1. dissociative ionization of gaseous SeO2(OH) by electron impact to give SeO2 + OH⁺ + 2 e⁻: PBE0-D3(BJ)//ωB97X-D3(BJ) (remark: not checked against measurements) thermochemical onset at 0 K 14.14 eV
2. gas-phase ion-pair formation e⁻ + SiEtCl → SiCl⁻ + C2H5⁺ + e⁻: CCSD(T)//ωB97X-D3(BJ) (remark: not checked against measurements) thermochemical onset at 0 K 9.82 eV
3. the gas-phase dissociative ionization e⁻ + GaBr3(C2H4) → GaBr3⁺ + C2H4 + 2 e⁻: B2GP-PLYP-D3(BJ)//ωB97X-D3(BJ) (remark: not checked against measurements) thermochemical onset at 0 K 10.77 eV
4. reaction RhF(OH)(g) + e⁻ → Rh(OH)⁻(g) + F(g): ωB97M-V//ωB97X-D3(BJ) (remark: not checked against measurements; a ground state's spin is unsure; spin-contaminated) thermochemical onset at 0 K 3.38 eV
5. gas-phase DEA reaction CH2=NH + e⁻ → H2CN + H⁻, parent molecule: methanimine: ωB97M-V//ωB97X-D3(BJ) (remark: not checked against measurements) thermochemical onset at 0 K 2.93 eV
6. gas-phase ion-pair formation e⁻ + GaCl2(StBu) → GaCl2⁻ + StBu⁺ (rearranged) + e⁻: r²SCAN-D4//ωB97X-D3(BJ) (remark: not checked against measurements) thermochemical onset at 0 K 6.54 eV
7. the gas-phase dissociative ionization e⁻ + Si(iPr)F2 → Si(iPr)F + F⁺ + 2 e⁻: PBE0-D3(BJ)//ωB97X-D3(BJ) (remark: not checked against measurements) thermochemical onset at 0 K 22.68 eV
8. e + BClI2 → I + BClI+ + 2e (dissociative ionization, gas phase): ωB97M-V//ωB97X-D3(BJ) (remark: not checked against measurements) thermochemical onset at 0 K 10.29 eV
9. e + InF2I → F + InFI+ + 2e (dissociative ionization, gas phase): PBE0-D3(BJ)//ωB97X-D3(BJ) (remark: not checked against measurements) thermochemical onset at 0 K 12.30 eV
10. reaction SiFCl2(g) + e⁻ → SiCl2⁻(g) + F(g): ωB97M-V//ωB97X-D3(BJ) (remark: not checked against measurements) thermochemical onset at 0 K 3.39 eV
11. gas-phase reaction e + MoSF2 → MoSF + F⁺ + 2e: r²SCAN-D4//ωB97X-D3(BJ) (remark: not checked against measurements) thermochemical onset at 0 K 22.94 eV
12. the gas-phase ion-pair formation e⁻ + RhCp(CO)(PMe3) → Rh(CO)(PMe3)⁺ + Cp⁻ + e⁻: ωB97M-V//ωB97X-D3(BJ) (remark: not checked against measurements) thermochemical onset at 0 K 7.99 eV
13. gas-phase reaction e + SF6 → SF5 + F⁺ + 2e: B2GP-PLYP-D3(BJ)//ωB97X-D3(BJ) (remark: not checked against measurements) thermochemical onset at 0 K 21.61 eV
14. gas-phase dissociative ionization e⁻ + GeH2(NMe2) → GeH(NMe2) + H⁺ + 2 e⁻: PBE0-D3(BJ)//ωB97X-D3(BJ) (remark: not checked against measurements) thermochemical onset at 0 K 15.35 eV
15. gas-phase ion-pair formation e⁻ + Mo(NtBu)2H → Mo(NtBu)2⁺ + H⁻ + e⁻: ωB97M-V//ωB97X-D3(BJ) (remark: not checked against measurements) thermochemical onset at 0 K 8.62 eV
16. gas-phase dissociative electron attachment e⁻ + n-C6H14 → CH3CHCH2CH2CH2CH3 + H⁻, parent molecule: hexane: r²SCAN-D4//ωB97X-D3(BJ) (remark: not checked against measurements) thermochemical onset at 0 K 3.23 eV
17. gas-phase dissociative ionization e⁻ + GeCl2(NMe2) → GeCl2 + NMe2⁺ + 2 e⁻: r²SCAN-D4//ωB97X-D3(BJ) (remark: not checked against measurements; a ground state's spin is unsure; the ion is taken intact, though it has a lower isomer) thermochemical onset at 0 K 9.87 eV
18. gas-phase ion-pair dissociation e⁻ + TeBr(NH2) → Te(NH2)⁺ + Br⁻ + e⁻: CCSD(T)//ωB97X-D3(BJ) (remark: not checked against measurements; a ground state's spin is unsure) thermochemical onset at 0 K 7.13 eV
19. gas-phase ion-pair dissociation e⁻ + ZrCl4(OH2) → ZrCl3(OH2)⁺ + Cl⁻ + e⁻: ωB97M-V//ωB97X-D3(BJ) (remark: not checked against measurements) thermochemical onset at 0 K 7.59 eV
20. the gas-phase ion-pair formation e⁻ + YCl3(NHMe2) → YCl2(NHMe2)⁺ + Cl⁻ + e⁻: ωB97M-V//ωB97X-D3(BJ) (remark: not checked against measurements) thermochemical onset at 0 K 7.56 eV
21. the gas-phase dissociative ionization e⁻ + ZrH2F → ZrH2⁺ + F + 2 e⁻: PBE0-D3(BJ)//ωB97X-D3(BJ) (remark: not checked against measurements) thermochemical onset at 0 K 13.77 eV
22. gas-phase dissociative ionization e⁻ + ZnEt(vinyl) → Zn(vinyl) + C2H5⁺ + 2 e⁻: PBE0-D3(BJ)//ωB97X-D3(BJ) (remark: not checked against measurements) thermochemical onset at 0 K 10.93 eV
23. gas-phase reaction e + VOF → VF + O⁺ + 2e: CCSD(T)//ωB97X-D3(BJ) (remark: not checked against measurements; a large triples correction) thermochemical onset at 0 K 20.17 eV
24. gas-phase ion-pair dissociation e⁻ + TiF2Cl → TiFCl⁺ + F⁻ + e⁻: B2GP-PLYP-D3(BJ)//ωB97X-D3(BJ) (remark: not checked against measurements) thermochemical onset at 0 K 10.85 eV